Calculated properties

1. Zr2TiCrS8 [P-3m1]: rev-vdW-DF2 crystal density 3.721 g/cm³, mean nearest-neighbour distance 2.480 Å, lattice parameter along the a axis 3.525 Å, unit-cell parameter c 22.34 Å, ⟨d_NN⟩ (Cr site, 6-fold coordination) 2.385 Å